Q: What does RPBE give for Sc at the Σ11 (113)[1-10] symmetric tilt grain boundary in fcc Cu (solute coverage 1.18 atoms/nm²) (remark: the same calculation in r2SCAN missed its lab check)?
A: The segregation energy from its most stable site in bulk Cu (negative if bound) (most stable site) is -0.30 eV.